Simulation summary

harmonic transition-state theory on rev-vdW-DF2 predicts that the dissociation step *Rh(C2H4)F5 → *RhF5 + *C2H4 on the (111) facet of Rh (remark: this method missed its lab check on barriers) has a log10 of the forward rate constant in s⁻¹ (200 °C) of -0.4, a log10 of the forward rate constant in s⁻¹ (300 °C) of 2.2, a log10 of the forward rate constant in s⁻¹ (400 °C) of 4.0 and a log10 of the backward rate constant in s⁻¹ (300 °C, per site at unit coverages) of -2.6.
harmonic transition-state theory on optB88-vdW//rev-vdW-DF2 predicts that the elementary step Al(CH3)3I* → Al(CH3)2I* + CH3* on Al3Sc(111) with mixed Al/Sc termination (remark: the same calculation in rev-vdW-DF2 missed its lab check on barriers; an adsorbate has partly split; no saddle, as the path falls straight to the products) has a log10 of the forward rate constant in s⁻¹ (200 °C) of 7.0, a log10 of the forward rate constant in s⁻¹ (300 °C) of 7.9 and a log10 of the forward rate constant in s⁻¹ (400 °C) of 8.5.